Computed values

freestanding Hf<sub>0.5</sub>Zr<sub>0.5</sub>O<sub>2</sub> membrane with (111) faces and 5 cation layers, derived from the monoclinic P21/c polymorph, interleaved Hf and Zr planes, top and bottom surfaces each with 5 H<sub>2</sub>O adsorbed per 49 Å² cell by r2SCAN+rVV10 (remark: not checked against measurements) → energy with respect to the bulk monoclinic (P21/c) phase and isolated H<sub>2</sub>O at 0 K -134.3 meV per cation
unsupported 6-cation-layer (010) slab cleaved from ferroelectric o-ZrO<sub>2</sub> (Pca21), polar axis along c, 2 H<sub>2</sub>O adsorbed on each surface per 27 Å² cell by r2SCAN+rVV10 (remark: not checked against measurements) → energy with respect to the bulk monoclinic (P21/c) phase and isolated H<sub>2</sub>O at 0 K 0.0 meV per cation, energy of the parent bulk crystal relative to the bulk monoclinic (P21/c) phase 34.8 meV per cation
freestanding HfO<sub>2</sub> membrane with (-111) faces and 3 cation layers, derived from the monoclinic P21/c polymorph, adsorbate density 4 H<sub>2</sub>O/44 Å² on each face by one-shot HSE06 on r2SCAN+rVV10 orbitals and geometries (remark: not checked against measurements) → energy with respect to the bulk monoclinic (P21/c) phase and isolated H<sub>2</sub>O at 0 K -136.5 meV per cation